Computed values

When NiMnO₂ [Fd-3m] is calculated with r²SCAN+U, the calculated smallest direct band-gap energy Eg,dir is 2.60 eV. When CsPbF₃ [R3c] is calculated with DFT-HSE06, the calculated smallest direct band-gap energy Eg,dir is 4.77 eV. We ran DFT-HSE06 on LiNbO3-type ZnGeO₃ [R3c] and found that its calculated smallest direct band-gap energy Eg,dir is 3.68 eV. When NaNbN₂ [R-3m] is calculated with DFT-HSE06, the calculated smallest direct band-gap energy Eg,dir is 2.27 eV and the theoretical density is 5.05 g/cc. When Rb₂CuTaS₄ [Fddd] is calculated with DFT-HSE06, the calculated smallest direct band-gap energy Eg,dir is 3.28 eV. When AgMoO₂(PO₄) [C2] is calculated with DFT-r2SCAN, the calculated smallest direct band-gap energy Eg,dir is 1.78 eV. We ran r²SCAN+rVV10 on Ca₃HgO₄ [C2/m] and found that its calculated smallest direct band-gap energy Eg,dir is 3.36 eV. When Cs₆OTe₂ [Fm-3m] is calculated with DFT-HSE06, the calculated smallest direct band-gap energy Eg,dir is 2.57 eV. When Cs₂SnCl₄ [I4/mmm] is calculated with DFT-HSE06, the calculated smallest direct band-gap energy Eg,dir is 1.97 eV. We ran DFT-HSE06 on Rb2Te3 [Cmc21] and found that its calculated smallest direct band-gap energy Eg,dir is 1.27 eV. We ran DFT-HSE06 on wurtzite CuCl [P6₃mc] and found that its calculated smallest direct band-gap energy Eg,dir is 2.46 eV. Experimentally, CuCl (F-43m) has a band gap of 3.4 eV (direct). When AlOCl [Pca2₁] is calculated with DFT-HSE06, the calculated smallest direct band-gap energy Eg,dir is 5.63 eV. We ran DFT-HSE06 on Mg₅TaO₃N₃ [Cm] and found that its calculated smallest direct band-gap energy Eg,dir is 2.21 eV and its calculated Eg^SOC is 2.13 eV. We ran HSE06+D3 on MgGeSb₂I₄ [P3m1] and found that its calculated smallest direct band-gap energy Eg,dir is 1.35 eV, its theoretical density is 5.36 g/cc and its energy above the convex hull of competing phases is 48 meV per atom. We ran DFT-HSE06 on BaPbBr₃Cl [P2₁/m] and found that its calculated smallest direct band-gap energy Eg,dir is 4.29 eV and its calculated Eg^SOC is 3.48 eV. We ran DFT-HSE06 on Sr₃Al₂N₄ [Pnna] and found that its calculated smallest direct band-gap energy Eg,dir is 3.08 eV. When K₄BeP₂ [R-3m] is calculated with DFT-HSE06, the calculated smallest direct band-gap energy Eg,dir is 1.93 eV. When PbTe [P6₃/mmc] is calculated with DFT-HSE06, the calculated smallest direct band-gap energy Eg,dir is 0.99 eV. In experiments on PbTe (rocksalt, Fm-3m), the smallest direct gap is 0.32 eV (300 K, direct). When Pb₂HgBr₆ [R-3] is calculated with DFT-HSE06, the calculated smallest direct band-gap energy Eg,dir is 3.27 eV. When K2BaSnS4 [Cm] is calculated with r²SCAN+rVV10, the calculated smallest direct band-gap energy Eg,dir is 2.84 eV. Experimentally, K2BaSnS4 (trigonal, R3c) has a band gap of 3.09 eV. We ran DFT-HSE06 on NaLiB₂C₂N₂H₆ [P-3m1] and found that its calculated smallest direct band-gap energy Eg,dir is 6.66 eV, its theoretical density is 1.16 g/cc and its energy above the convex hull of competing phases is 348 meV per atom. We ran DFT-HSE06 on Hg₃ZrSe₂Cl₆ [P2₁/c] and found that its calculated smallest direct band-gap energy Eg,dir is 4.03 eV. We ran DFT-HSE06 on PbBrCl₃ [C2/m] and found that its calculated smallest direct band-gap energy Eg,dir is 3.34 eV. When K₂NaInF₆ [Fm-3m] is calculated with DFT-HSE06, the calculated smallest direct band-gap energy Eg,dir is 7.83 eV. We ran DFT-HSE06 on Rb₂HgF₄ [I4/mmm] and found that its calculated smallest direct band-gap energy Eg,dir is 5.23 eV. We ran DFT-HSE06 on Cs4AuSb [Cmcm] and found that its calculated smallest direct band-gap energy Eg,dir is 0.58 eV. When BaSrHfZrO₆ [P4mm] is calculated with DFT-HSE06, the calculated smallest direct band-gap energy Eg,dir is 5.22 eV. We ran DFT-HSE06 on Na₂PbSnF₆ [R3] and found that its calculated smallest direct band-gap energy Eg,dir is 4.90 eV. When ZrCl2 [C2/m] is calculated with DFT-HSE06, the calculated smallest direct band-gap energy Eg,dir is 1.02 eV. When Bi₂HgSe₂Cl₄ [C2/m] is calculated with DFT-PBEsol, the calculated smallest direct band-gap energy Eg,dir is 2.34 eV. We ran DFT-HSE06 on AgTiOF₃ [Pc] and found that its calculated smallest direct band-gap energy Eg,dir is 3.78 eV. We ran DFT-HSE06 on CaAgF3 [R-3] and found that its calculated smallest direct band-gap energy Eg,dir is 4.28 eV.